Computed values

Q: What does DD-PBE0 on HSE06 geometries give for a S_Ge-Oᵢ pair in Ge (at the measured lattice, charge +1, spin 1/2, about C1 symmetry, nucleus: S with 3 Ge at 2.34 to 2.47 Å, part of the defect, 2.88 Å from the atom with the most spin) (remark: the isotropic part lacks core polarization)?
A: The isotropic ³³S hyperfine constant is 159 MHz and the ³³S axial hyperfine coupling constant b (where A∥ = a + 2b) is 3.48 MHz.

Q: What does DD-PBE0 on HSE06 geometries give for S on C's site next to S on C's site in C (Fd-3m) (charge +1, spin 1/2, about C2h symmetry, nucleus: S with 3 C at 1.67 to 1.73 Å and 1 S at 1.70 Å, part of the defect and with the most spin, mean of 2 alike) (remark: the isotropic part lacks core polarization)?
A: The isotropic ³³S hyperfine constant is -9.68 MHz and the ³³S axial hyperfine coupling constant b (where A∥ = a + 2b) is 7.98 MHz.